Relaxed structures from a DFT study of Ir on Ga's site in GaP (F-43m)

They can include metastable forms and reference structures, such as a clean host or a free molecule. Learned potentials proposed many of the starting structures, and made any amorphous part.

A periodic cell (Ga107IrP108, charge -2, net moment 2 μB), relaxed in HSE06:
216
Lattice="0 0 16.3558 0 16.3559 0 -16.3559 0 0" pbc="T T T"
Ga -13.68 2.67 0.043
Ga -8.178 2.722 0.001
Ga -10.913 5.442 0.006
Ga -13.633 8.176 0.001
Ga -8.181 8.181 0
Ga -2.722 8.178 0.001
Ga -16.352 10.923 0.004
Ga -5.442 10.913 0.006
Ga -8.177 13.633 0.001
Ga -2.67 13.68 0.043
Ga -10.923 16.352 0.004
P -15.048 1.25 1.308
P -1.25 15.048 1.307
P -9.544 1.361 1.363
P -4.067 1.359 1.356
P -12.275 4.078 1.36
P -6.811 4.087 1.362
P -1.359 4.067 1.356
P -14.994 6.809 1.362
P -9.541 6.812 1.362
P -4.087 6.811 1.362
P -12.266 9.54 1.364
P -6.812 9.541 1.362
P -1.361 9.544 1.363
P -14.988 12.276 1.367
P -9.54 12.266 1.364
P -4.078 12.276 1.36
P -12.276 14.988 1.367
P -6.809 14.994 1.362
Ga -13.65 0.03 2.705
Ga -8.177 -0.001 2.722
Ga -16.313 2.67 2.675
Ga -10.91 2.725 2.728
Ga -5.434 2.711 2.712
Ga -13.63 5.441 2.726
Ga -8.176 5.447 2.723
Ga -2.711 5.434 2.712
Ga -10.905 8.176 2.724
Ga -5.447 8.176 2.723
Ga 0.001 8.176 2.722
Ga -13.638 10.911 2.718
Ga -8.176 10.905 2.724
Ga -2.725 10.91 2.728
Ga -10.911 13.638 2.718
Ga -5.441 13.63 2.726
Ga -0.03 13.651 2.705
Ga -2.67 16.313 2.675
P -12.258 1.361 4.098
P -6.81 1.362 4.086
P -1.357 1.357 4.071
P -14.996 4.078 4.08
P -9.539 4.088 4.088
P -4.084 4.084 4.084
P -12.267 6.813 4.089
P -6.814 6.814 4.086
P -1.362 6.81 4.086
P -14.992 9.54 4.09
P -9.54 9.54 4.088
P -4.089 9.539 4.088
P -12.267 12.267 4.089
P -6.813 12.267 4.089
P -1.361 12.258 4.098
P -14.988 14.988 4.079
P -9.54 14.992 4.09
P -4.078 14.996 4.08
Ga -13.628 2.725 5.445
Ga -8.176 2.722 5.448
Ga -2.712 2.712 5.435
Ga -16.35 5.442 5.443
Ga -5.447 5.447 5.444
Ga -8.177 8.177 5.45
Ga -2.722 8.176 5.447
Ga -10.907 10.907 5.449
Ga -13.638 13.638 5.445
Ga -2.725 13.628 5.445
Ga -5.442 16.35 5.443
Ga -16.352 16.352 5.432
Ga -10.903 0.004 5.453
Ga -10.905 5.449 5.451
Ga -13.631 8.176 5.45
Ga -5.449 10.905 5.451
Ga -0.004 10.903 5.453
Ga -8.176 13.631 5.45
P -14.993 1.361 6.812
P -9.539 1.364 6.817
P -4.086 1.362 6.811
P -12.268 4.088 6.816
P -6.815 4.09 6.81
P -1.362 4.086 6.811
P -14.994 6.812 6.815
P -9.541 6.815 6.814
P -4.09 6.815 6.81
P -12.268 9.54 6.815
P -6.815 9.541 6.814
P -1.364 9.539 6.817
P -14.992 12.266 6.816
P -9.54 12.267 6.815
P -4.088 12.268 6.816
P -12.266 14.992 6.816
P -6.812 14.994 6.815
P -1.361 14.993 6.812
Ga -13.634 -0.001 8.179
Ga -8.181 0 8.174
Ga -2.722 -0.001 8.178
Ga -10.909 2.722 8.18
Ga -5.451 2.724 8.171
Ga 0.001 2.722 8.178
Ga -13.633 5.447 8.18
Ga -8.179 5.45 8.177
Ga -2.724 5.451 8.171
Ga -10.906 8.177 8.179
Ga -5.45 8.179 8.177
Ga 0 8.181 8.174
Ga -13.631 10.905 8.18
Ga -8.177 10.906 8.179
Ga -2.722 10.908 8.18
Ga -10.905 13.631 8.18
Ga -5.447 13.633 8.18
Ga 0.001 13.634 8.179
P -12.27 1.362 9.546
P -6.826 1.366 9.53
P -1.363 1.363 9.544
P -14.993 4.087 9.545
P -9.545 4.09 9.54
P -4.093 4.093 9.532
P -12.269 6.814 9.542
P -6.817 6.817 9.539
P -1.366 6.826 9.53
P -14.994 9.541 9.543
P -9.541 9.541 9.541
P -4.09 9.545 9.54
P -12.267 12.267 9.543
P -6.814 12.269 9.542
P -1.362 12.27 9.546
P -14.994 14.994 9.547
P -9.541 14.994 9.543
P -4.087 14.993 9.545
Ga -5.464 0.008 10.892
Ga -0.002 0.002 10.924
Ga -13.645 2.71 10.923
Ga -8.184 2.724 10.904
Ga -2.732 2.732 10.904
Ga -10.912 5.447 10.909
Ga -5.453 5.453 10.903
Ga -0.008 5.463 10.892
Ga -13.633 8.176 10.909
Ga -8.179 8.179 10.906
Ga -2.724 8.184 10.904
Ga -16.35 10.913 10.914
Ga -10.905 10.905 10.907
Ga -5.447 10.912 10.909
Ga -13.63 13.63 10.915
Ga -8.176 13.633 10.909
Ga -2.711 13.644 10.923
Ga -10.913 16.35 10.914
P -4.115 1.369 12.241
P -1.369 4.115 12.241
P -15 1.358 12.29
P -9.545 1.362 12.27
P -12.272 4.084 12.272
P -6.823 4.093 12.263
P -14.993 6.811 12.269
P -9.545 6.815 12.266
P -4.093 6.823 12.263
P -12.267 9.539 12.267
P -6.815 9.545 12.266
P -1.362 9.545 12.27
P -14.996 12.276 12.278
P -9.539 12.267 12.267
P -4.084 12.272 12.272
P -12.276 14.996 12.278
P -6.811 14.993 12.269
P -1.358 15 12.29
Ga -8.178 -0.001 13.634
Ga -2.727 0.04 13.63
Ga -10.921 2.712 13.644
Ga -5.452 2.732 13.624
Ga -0.041 2.726 13.63
Ga -13.644 5.433 13.645
Ga -8.184 5.451 13.631
Ga -2.732 5.452 13.624
Ga -10.908 8.176 13.633
Ga -5.451 8.184 13.631
Ga 0.001 8.178 13.634
Ga -13.628 10.91 13.631
Ga -8.176 10.908 13.633
Ga -2.712 10.921 13.644
Ga -10.91 13.628 13.631
Ga -5.434 13.644 13.645
Ga -16.312 13.68 13.687
Ga -13.68 16.312 13.686
P -12.284 1.357 14.999
P -6.812 1.363 14.992
P -1.408 1.407 14.95
P -15 4.066 14.997
P -9.545 4.086 14.993
P -4.115 4.115 14.986
P -12.27 6.81 14.994
P -6.826 6.826 14.99
P -1.363 6.811 14.992
P -14.993 9.544 14.995
P -9.539 9.539 14.992
P -4.086 9.545 14.993
P -12.257 12.257 14.994
P -6.81 12.27 14.994
P -1.357 12.284 14.999
P -9.544 14.993 14.995
P -4.067 15 14.997
P -15.046 15.046 15.106
Ir -0.08 0.081 16.273
Ga -2.728 2.728 16.315
Ga -5.464 5.464 16.348
Ga -13.649 13.649 16.325
Ga -5.433 0.002 16.354
Ga -0.002 5.432 16.354
Ga -10.903 10.903 16.352

A periodic cell (Ga107IrP108, charge -1, net moment 3 μB), relaxed in HSE06:
216
Lattice="0 0 16.3558 0 16.3559 0 -16.3559 0 0" pbc="T T T"
Ga -10.914 0 0
Ga -5.442 0 0
Ga -13.648 2.708 0.02
Ga -8.178 2.724 0
Ga 0 5.442 0
Ga -10.905 5.451 0.002
Ga -13.632 8.178 0
Ga -8.178 8.178 -0.001
Ga -2.724 8.178 0
Ga -5.451 10.905 0.002
Ga 0 10.914 0
Ga -8.178 13.632 0
Ga -2.708 13.648 0.02
Ir -16.354 16.354 0.002
P -15.025 1.332 1.331
P -1.332 15.025 1.331
P -9.543 1.363 1.362
P -4.079 1.361 1.361
P -12.266 4.091 1.363
P -6.813 4.088 1.363
P -1.361 4.079 1.361
P -14.993 6.813 1.362
P -9.54 6.816 1.363
P -4.088 6.813 1.363
P -12.269 9.543 1.363
P -6.816 9.54 1.363
P -1.363 9.543 1.362
P -14.995 12.277 1.36
P -9.543 12.269 1.363
P -4.091 12.266 1.363
P -12.277 14.996 1.36
P -6.813 14.993 1.362
Ga -13.648 0.021 2.707
Ga -8.178 0 2.724
Ga -16.336 2.708 2.708
Ga -10.907 2.727 2.727
Ga -5.444 2.719 2.719
Ga -13.629 5.45 2.727
Ga -2.719 5.444 2.719
Ga -8.177 5.45 2.725
Ga -10.906 8.18 2.724
Ga -5.45 8.177 2.725
Ga 0 8.178 2.724
Ga -13.637 10.913 2.718
Ga -8.18 10.906 2.724
Ga -2.727 10.907 2.727
Ga -10.913 13.637 2.718
Ga -5.45 13.629 2.727
Ga -0.021 13.648 2.707
Ga -2.708 16.336 2.708
P -12.266 1.363 4.09
P -6.814 1.363 4.088
P -1.361 1.361 4.079
P -14.993 4.091 4.09
P -9.54 4.089 4.089
P -4.087 4.087 4.087
P -12.267 6.817 4.089
P -6.814 6.814 4.089
P -1.363 6.814 4.088
P -14.993 9.543 4.087
P -9.542 9.542 4.088
P -4.089 9.54 4.089
P -12.269 12.269 4.086
P -6.817 12.267 4.089
P -1.363 12.266 4.09
P -14.995 14.995 4.078
P -9.543 14.993 4.087
P -4.091 14.993 4.09
Ga 0 0 5.442
Ga -13.629 2.727 5.449
Ga -2.719 2.719 5.444
Ga -5.449 5.449 5.449
Ga -13.632 8.18 5.45
Ga -10.907 10.907 5.449
Ga -13.637 13.637 5.443
Ga -2.727 13.629 5.449
Ga -10.906 0.003 5.45
Ga -8.177 2.725 5.451
Ga -16.354 5.451 5.451
Ga -10.905 5.452 5.451
Ga -8.178 8.178 5.451
Ga -2.725 8.177 5.451
Ga -5.452 10.905 5.451
Ga -0.003 10.906 5.45
Ga -8.18 13.632 5.45
Ga -5.451 16.354 5.451
P -14.994 1.363 6.813
P -9.54 1.363 6.816
P -4.088 1.363 6.813
P -12.267 4.089 6.816
P -6.814 4.089 6.815
P -1.363 4.088 6.813
P -14.993 6.816 6.816
P -9.541 6.815 6.815
P -4.089 6.814 6.815
P -12.267 9.542 6.814
P -6.815 9.541 6.815
P -1.363 9.54 6.816
P -14.993 12.269 6.813
P -9.542 12.267 6.814
P -4.089 12.267 6.816
P -12.269 14.993 6.813
P -6.816 14.993 6.816
P -1.363 14.994 6.813
Ga -13.632 0 8.178
Ga -8.178 0.001 8.178
Ga -2.724 0 8.178
Ga -10.905 2.725 8.179
Ga -5.45 2.725 8.177
Ga 0 2.724 8.178
Ga -13.631 5.45 8.179
Ga -8.178 5.451 8.178
Ga -2.725 5.45 8.177
Ga -10.905 8.178 8.178
Ga -5.451 8.178 8.178
Ga -0.001 8.178 8.178
Ga -13.632 10.906 8.176
Ga -8.178 10.905 8.178
Ga -2.725 10.905 8.179
Ga -10.906 13.632 8.176
Ga -5.45 13.631 8.179
Ga 0 13.632 8.178
P -12.268 1.363 9.542
P -6.815 1.363 9.54
P -1.362 1.362 9.543
P -14.993 4.088 9.543
P -9.541 4.089 9.542
P -4.089 4.089 9.54
P -12.267 6.814 9.541
P -6.815 6.815 9.541
P -1.363 6.815 9.54
P -14.993 9.54 9.54
P -9.541 9.541 9.541
P -4.089 9.541 9.542
P -12.267 12.267 9.539
P -6.814 12.267 9.541
P -1.363 12.268 9.542
P -14.993 14.994 9.542
P -9.54 14.993 9.54
P -4.088 14.993 9.543
Ga -5.45 0.003 10.906
Ga 0 0 10.914
Ga -13.637 2.719 10.912
Ga -8.179 2.725 10.906
Ga -2.726 2.726 10.908
Ga -10.907 5.449 10.907
Ga -0.003 5.45 10.906
Ga -5.451 5.451 10.905
Ga -13.631 8.177 10.905
Ga -8.178 8.178 10.905
Ga -2.725 8.179 10.906
Ga -16.354 10.905 10.905
Ga -10.905 10.905 10.904
Ga -5.449 10.907 10.907
Ga -13.629 13.629 10.906
Ga -8.177 13.631 10.905
Ga -2.719 13.637 10.912
Ga -10.905 16.354 10.905
P -14.995 1.361 12.277
P -9.542 1.363 12.268
P -4.089 1.362 12.267
P -12.269 4.087 12.269
P -6.815 4.089 12.267
P -1.362 4.089 12.267
P -14.993 6.813 12.268
P -9.541 6.814 12.267
P -4.089 6.815 12.267
P -12.267 9.54 12.266
P -6.814 9.541 12.267
P -1.363 9.542 12.268
P -14.993 12.266 12.265
P -9.54 12.267 12.266
P -4.087 12.269 12.269
P -12.266 14.993 12.265
P -6.813 14.993 12.268
P -1.361 14.995 12.277
Ga -8.178 0 13.632
Ga -2.706 0.02 13.65
Ga -10.912 2.719 13.637
Ga -5.448 2.726 13.63
Ga -0.02 2.706 13.649
Ga -13.637 5.444 13.637
Ga -2.726 5.448 13.63
Ga -8.179 5.45 13.631
Ga -10.905 8.177 13.631
Ga -5.45 8.179 13.631
Ga 0 8.178 13.632
Ga -13.629 10.907 13.629
Ga -8.177 10.905 13.631
Ga -2.719 10.912 13.637
Ga -16.336 13.648 13.648
Ga -10.907 13.629 13.629
Ga -5.444 13.637 13.637
Ga -13.648 16.336 13.648
P -1.328 1.328 15.028
P -12.277 1.361 14.995
P -6.813 1.362 14.993
P -14.995 4.079 14.995
P -9.542 4.088 14.993
P -4.089 4.089 14.994
P -12.268 6.814 14.993
P -6.815 6.815 14.993
P -1.362 6.813 14.993
P -14.994 9.543 14.993
P -9.54 9.54 14.993
P -4.088 9.542 14.993
P -12.266 12.266 14.992
P -6.814 12.268 14.993
P -1.361 12.277 14.995
P -15.025 15.025 15.024
P -9.543 14.994 14.993
P -4.079 14.995 14.995
Ga -2.706 2.706 16.336
Ga -13.649 13.649 16.335
Ga -5.45 5.45 16.353
Ga -10.906 10.906 16.352

A periodic cell (Ga107IrP108), relaxed in HSE06:
216
Lattice="0 0 16.3558 0 16.3559 0 -16.3559 0 0" pbc="T T T"
Ga -5.459 0.01 0.003
Ga -8.181 2.727 0.004
Ga -2.837 2.837 0.011
Ga -10.922 5.434 -0.001
Ga -5.49 5.49 0.007
Ga -0.01 5.459 0.003
Ga -13.628 8.174 0.004
Ga -8.18 8.179 0.005
Ga -2.727 8.181 0.004
Ga -16.345 10.896 0.006
Ga -10.87 10.87 0.01
Ga -5.434 10.922 -0.001
Ga -13.525 13.525 0.022
Ga -8.174 13.628 0.004
Ga -10.896 16.344 0.006
P -15.106 1.227 1.235
P -1.227 15.106 1.235
P -9.54 1.36 1.366
P -4.109 1.386 1.36
P -12.299 4.056 1.358
P -6.824 4.095 1.367
P -1.386 4.108 1.36
P -14.996 6.815 1.365
P -9.55 6.804 1.363
P -4.095 6.824 1.367
P -12.26 9.53 1.368
P -1.36 9.54 1.366
P -6.804 9.55 1.363
P -14.966 12.24 1.368
P -9.53 12.259 1.368
P -4.056 12.299 1.358
P -12.24 14.966 1.368
P -6.815 14.996 1.365
Ga -8.177 -0.001 2.731
Ga -2.682 0.018 2.652
Ga -10.915 2.715 2.724
Ga -5.466 2.732 2.738
Ga -0.019 2.681 2.652
Ga -13.64 5.439 2.723
Ga -8.187 5.449 2.732
Ga -2.732 5.465 2.738
Ga -10.905 8.167 2.733
Ga -5.449 8.187 2.732
Ga 0.001 8.177 2.731
Ga -13.62 10.884 2.742
Ga -8.167 10.904 2.733
Ga -2.715 10.915 2.724
Ga -10.884 13.62 2.742
Ga -5.439 13.64 2.723
Ga -16.335 13.662 2.663
Ga -13.662 16.334 2.663
P -15.01 4.052 4.05
P -4.052 15.01 4.05
P -12.297 1.346 4.056
P -6.82 1.364 4.097
P -1.363 1.363 4.072
P -9.553 4.082 4.089
P -4.092 4.092 4.093
P -12.274 6.802 4.089
P -6.817 6.817 4.088
P -1.364 6.82 4.097
P -14.991 9.532 4.1
P -9.538 9.538 4.089
P -4.082 9.552 4.089
P -12.261 12.261 4.095
P -6.802 12.274 4.089
P -1.346 12.297 4.056
P -14.988 14.988 4.075
P -9.533 14.991 4.1
Ga -5.43 0.003 5.435
Ga -13.641 2.712 5.434
Ga -2.724 2.723 5.444
Ga -0.003 5.43 5.435
Ga -16.352 10.922 5.438
Ga -13.63 13.63 5.448
Ga -2.712 13.641 5.434
Ga -16.354 16.354 5.435
Ga -10.923 16.352 5.438
Ga -8.189 2.723 5.458
Ga -10.912 5.443 5.455
Ga -5.455 5.455 5.454
Ga -13.632 8.165 5.459
Ga -8.177 8.177 5.454
Ga -2.723 8.189 5.458
Ga -10.9 10.899 5.457
Ga -5.444 10.911 5.455
Ga -8.165 13.632 5.459
P -14.998 1.357 6.811
P -9.558 1.357 6.811
P -4.082 1.363 6.815
P -12.281 4.075 6.807
P -6.82 4.088 6.814
P -1.363 4.082 6.814
P -14.999 6.796 6.812
P -9.545 6.811 6.812
P -4.089 6.82 6.814
P -12.268 9.536 6.817
P -6.812 9.544 6.812
P -1.357 9.558 6.812
P -14.992 12.272 6.816
P -9.536 12.268 6.817
P -4.075 12.281 6.807
P -12.272 14.992 6.816
P -6.796 14.998 6.812
P -1.357 14.998 6.811
Ga -8.18 0 8.172
Ga -2.718 0.001 8.181
Ga -10.92 2.717 8.18
Ga -5.453 2.725 8.174
Ga -0.001 2.718 8.181
Ga -13.638 5.435 8.181
Ga -8.183 5.451 8.178
Ga -2.725 5.452 8.174
Ga -10.905 8.173 8.179
Ga -5.451 8.183 8.178
Ga -0.001 8.18 8.172
Ga -13.631 10.904 8.177
Ga -8.173 10.905 8.179
Ga -2.717 10.92 8.18
Ga -16.354 13.637 8.182
Ga -10.904 13.63 8.177
Ga -5.435 13.638 8.181
Ga -13.637 16.354 8.182
P -6.816 1.363 9.538
P -9.551 4.085 9.535
P -4.091 4.091 9.538
P -12.272 6.805 9.535
P -6.817 6.817 9.537
P -1.363 6.816 9.538
P -14.994 9.545 9.544
P -9.54 9.539 9.538
P -4.085 9.551 9.535
P -12.267 12.267 9.542
P -6.805 12.272 9.535
P -9.545 14.994 9.544
P -12.281 1.358 9.555
P -1.36 1.36 9.554
P -14.998 4.074 9.555
P -1.358 12.281 9.555
P -14.997 14.996 9.555
P -4.075 14.998 9.555
Ga -5.447 0.006 10.908
Ga -0.001 0 10.931
Ga -13.647 2.708 10.936
Ga -8.186 2.724 10.896
Ga -2.73 2.73 10.906
Ga -10.912 5.445 10.902
Ga -0.006 5.447 10.908
Ga -5.455 5.455 10.9
Ga -13.632 8.171 10.898
Ga -8.178 8.178 10.903
Ga -2.724 8.186 10.896
Ga -16.352 10.916 10.916
Ga -10.902 10.902 10.901
Ga -5.445 10.911 10.902
Ga -13.629 13.629 10.91
Ga -8.171 13.632 10.898
Ga -2.708 13.647 10.936
Ga -10.916 16.352 10.916
P -15.009 1.349 12.322
P -9.544 1.36 12.266
P -4.09 1.375 12.276
P -12.272 4.084 12.273
P -6.829 4.093 12.256
P -1.376 4.09 12.276
P -14.996 6.812 12.265
P -9.546 6.812 12.261
P -4.094 6.828 12.256
P -12.265 9.53 12.258
P -6.812 9.546 12.261
P -1.36 9.544 12.266
P -14.984 12.279 12.291
P -9.53 12.265 12.258
P -4.084 12.272 12.273
P -12.279 14.984 12.291
P -6.812 14.996 12.265
P -1.349 15.009 12.322
Ga -8.178 0 13.628
Ga -10.905 2.721 13.631
Ga -5.47 2.738 13.625
Ga -13.635 5.45 13.631
Ga -8.186 5.454 13.629
Ga -2.738 5.469 13.625
Ga -10.904 8.171 13.629
Ga -5.454 8.186 13.629
Ga 0 8.178 13.628
Ga -13.62 10.889 13.628
Ga -8.172 10.904 13.629
Ga -2.721 10.905 13.631
Ga -10.889 13.62 13.628
Ga -5.45 13.635 13.631
Ga -2.727 0.032 13.671
Ga -0.032 2.727 13.671
Ga -16.328 13.647 13.691
Ga -13.647 16.328 13.691
P -12.259 1.353 14.999
P -6.821 1.367 14.991
P -15.003 4.095 14.997
P -9.545 4.086 14.994
P -4.158 4.158 14.973
P -12.27 6.81 14.994
P -6.833 6.833 14.986
P -1.368 6.821 14.991
P -14.989 9.534 14.992
P -9.527 9.527 14.987
P -4.086 9.545 14.994
P -12.205 12.205 14.977
P -6.81 12.27 14.994
P -1.354 12.259 14.999
P -9.534 14.988 14.992
P -4.095 15.003 14.997
P -1.463 1.462 15.108
P -14.92 14.92 15.168
Ir -0.018 0.018 16.139
Ga -13.668 2.687 16.336
Ga -2.687 13.668 16.336

A periodic cell (Ga107IrP108, charge +2), relaxed in HSE06:
216
Lattice="0 0 16.3558 0 16.3559 0 -16.3559 0 0" pbc="T T T"
Ga -10.886 0 0
Ga -5.471 0 0
Ga -8.178 2.728 0
Ga -2.734 2.734 0.045
Ga -5.446 5.446 0.006
Ga 0 5.471 0
Ga -13.627 8.179 0
Ga -2.728 8.178 0
Ga -10.908 10.908 0.006
Ga 0 10.886 0
Ga -13.621 13.621 0.04
Ga -8.179 13.627 0
Ir -16.346 16.346 0.01
P -15.049 1.316 1.306
P -1.316 15.049 1.307
P -9.538 1.364 1.364
P -4.103 1.363 1.363
P -12.279 4.077 1.368
P -6.817 4.09 1.362
P -1.363 4.103 1.363
P -14.992 6.819 1.363
P -9.546 6.811 1.363
P -4.09 6.816 1.362
P -12.267 9.541 1.362
P -6.811 9.546 1.363
P -1.364 9.538 1.364
P -14.994 12.256 1.362
P -9.541 12.267 1.362
P -4.077 12.279 1.368
P -12.256 14.994 1.362
P -6.819 14.992 1.364
Ga -8.179 0 2.728
Ga -2.741 0.045 2.739
Ga -10.9 2.723 2.724
Ga -5.465 2.738 2.737
Ga -0.045 2.74 2.738
Ga -13.632 5.458 2.723
Ga -8.179 5.454 2.727
Ga -2.738 5.465 2.737
Ga -10.903 8.178 2.727
Ga -5.454 8.179 2.727
Ga 0 8.179 2.728
Ga -13.62 10.893 2.736
Ga -8.178 10.903 2.727
Ga -2.723 10.9 2.724
Ga -16.316 13.62 2.735
Ga -10.893 13.62 2.736
Ga -5.458 13.632 2.723
Ga -13.621 16.316 2.735
P -12.281 1.367 4.075
P -6.817 1.362 4.089
P -1.362 1.362 4.102
P -14.988 4.077 4.076
P -9.544 4.088 4.088
P -4.091 4.091 4.09
P -12.268 6.813 4.087
P -6.816 6.816 4.089
P -1.362 6.817 4.089
P -14.994 9.541 4.089
P -9.541 9.54 4.088
P -4.088 9.544 4.088
P -12.266 12.266 4.09
P -6.814 12.268 4.088
P -1.367 12.281 4.075
P -14.994 14.994 4.1
P -9.541 14.994 4.089
P -4.077 14.988 4.077
Ga -5.449 0.008 5.448
Ga -0.008 5.449 5.448
Ga -16.35 10.908 5.447
Ga -10.908 16.35 5.447
Ga 0 0 5.469
Ga -13.632 2.723 5.456
Ga -8.18 2.727 5.454
Ga -2.737 2.737 5.464
Ga -10.904 5.453 5.452
Ga -5.456 5.456 5.456
Ga -13.629 8.178 5.453
Ga -8.178 8.178 5.453
Ga -2.727 8.18 5.454
Ga -10.901 10.901 5.455
Ga -5.453 10.904 5.452
Ga -13.62 13.62 5.462
Ga -8.178 13.629 5.453
Ga -2.723 13.632 5.456
P -14.992 1.364 6.818
P -9.546 1.361 6.81
P -4.09 1.362 6.816
P -12.268 4.088 6.812
P -6.816 4.088 6.816
P -1.362 4.09 6.816
P -14.993 6.811 6.81
P -9.542 6.815 6.814
P -4.088 6.816 6.816
P -12.268 9.54 6.815
P -6.815 9.541 6.814
P -1.361 9.546 6.81
P -14.994 12.267 6.815
P -9.541 12.267 6.815
P -4.088 12.268 6.812
P -12.267 14.994 6.815
P -6.811 14.993 6.81
P -1.364 14.992 6.818
Ga -13.627 0 8.177
Ga -8.177 0.003 8.179
Ga -2.728 0 8.178
Ga -10.901 2.727 8.176
Ga -5.454 2.727 8.181
Ga 0 2.728 8.178
Ga -13.629 5.454 8.176
Ga -8.178 5.454 8.178
Ga -2.727 5.454 8.181
Ga -10.903 8.178 8.177
Ga -5.454 8.178 8.178
Ga -0.003 8.177 8.179
Ga -13.629 10.903 8.178
Ga -8.178 10.903 8.177
Ga -2.727 10.901 8.176
Ga -10.903 13.629 8.178
Ga -5.454 13.629 8.176
Ga 0 13.627 8.177
P -12.267 1.362 9.539
P -6.809 1.361 9.547
P -1.364 1.364 9.537
P -14.994 4.09 9.539
P -9.54 4.088 9.54
P -4.087 4.087 9.545
P -12.267 6.816 9.54
P -6.814 6.814 9.541
P -1.361 6.809 9.547
P -14.993 9.546 9.545
P -9.542 9.541 9.541
P -4.088 9.54 9.54
P -12.268 12.268 9.542
P -6.816 12.267 9.54
P -1.362 12.267 9.539
P -14.992 14.992 9.536
P -9.546 14.993 9.545
P -4.09 14.994 9.539
Ga -10.907 0.008 10.907
Ga 0 0 10.885
Ga -13.619 2.738 10.89
Ga -8.175 2.727 10.902
Ga -2.723 2.723 10.901
Ga -16.35 5.446 10.91
Ga -10.9 5.456 10.9
Ga -5.452 5.452 10.904
Ga -13.629 8.179 10.902
Ga -8.178 8.178 10.902
Ga -2.727 8.175 10.902
Ga -10.904 10.904 10.903
Ga -5.456 10.9 10.9
Ga -0.008 10.908 10.907
Ga -13.632 13.632 10.898
Ga -8.179 13.629 10.902
Ga -2.738 13.619 10.89
Ga -5.446 16.35 10.91
P -14.993 1.363 12.252
P -9.539 1.362 12.266
P -4.072 1.366 12.284
P -12.265 4.091 12.265
P -6.811 4.087 12.269
P -1.366 4.072 12.284
P -14.994 6.817 12.266
P -9.54 6.816 12.268
P -4.087 6.811 12.269
P -12.268 9.544 12.268
P -6.816 9.54 12.268
P -1.362 9.539 12.266
P -14.988 12.279 12.279
P -9.544 12.268 12.268
P -4.091 12.265 12.265
P -12.279 14.988 12.279
P -6.817 14.994 12.266
P -1.363 14.993 12.252
Ga -13.617 0.045 13.615
Ga -8.178 0 13.628
Ga -16.311 2.734 13.622
Ga -10.892 2.737 13.618
Ga -5.454 2.723 13.633
Ga -13.619 5.465 13.618
Ga -8.175 5.454 13.628
Ga -2.723 5.454 13.633
Ga -10.902 8.18 13.628
Ga -5.454 8.175 13.628
Ga 0 8.178 13.628
Ga -13.632 10.9 13.633
Ga -8.18 10.901 13.628
Ga -2.737 10.892 13.618
Ga -10.9 13.632 13.633
Ga -5.465 13.619 13.618
Ga -0.045 13.617 13.615
Ga -2.734 16.311 13.622
P -12.254 1.362 14.994
P -6.819 1.364 14.992
P -14.993 4.103 14.993
P -9.539 4.09 14.993
P -4.072 4.072 14.99
P -12.267 6.817 14.993
P -6.809 6.809 14.995
P -1.364 6.819 14.992
P -14.992 9.538 14.992
P -9.546 9.546 14.995
P -4.09 9.539 14.993
P -12.281 12.281 14.989
P -6.817 12.267 14.993
P -1.362 12.254 14.994
P -15.049 15.05 15.04
P -9.538 14.992 14.992
P -4.103 14.993 14.993
P -1.294 1.295 15.061
Ga -13.617 2.741 16.311
Ga -10.907 5.449 16.348
Ga -5.449 10.907 16.348
Ga -2.741 13.617 16.311
Ga -8.177 8.177 16.353
